[DFT-r2SCAN] CuAu-I ordered InGaAs2, v_As-Te_As, In and Ga in alternate (001) planes (the real alloy is mostly random), charge 0, atom: As with 2 Ga at 2.43 to 2.47 Å and 2 In at 2.62 Å, 4.0 Å from the defect: Bader charge of As (ground state) = -0.70 e, change in the Bader charge of As (from the perfect crystal) = -0.01 e